DFT (r2SCAN) run on Ti2RhSi2 (P4/mbm) finished: reflectance at 450 nm = 53 %, reflectance at 550 nm = 52 %, reflectance at 633 nm = 51 %, reflectance at 650 nm = 51 %